At the HSE06 level, a sheet of WS₂ (+1% uniaxial strain along a shortest lattice vector, other dimensions held) shows a computed E_g (direct) of 2.219 eV.
In the lab, unstrained MgSe (zinc blende, F-43m) shows a band gap of 4.05 eV (300 K). According to PBEsol, hexagonal MgSe [P6₃mc] (on the lattice of MgS) has a computed E_g (direct) of 3.066 eV.
At the PBE0 level, monoclinic Cs₂GeSe₃ [C2/m] shows a computed E_g (direct) of 3.508 eV.
According to HSE06@PBE, rhombohedral GaBP₂ [R3m] (+1.6% biaxial strain in the (0001) plane, other dimensions held) has a computed E_g (direct) of 1.832 eV.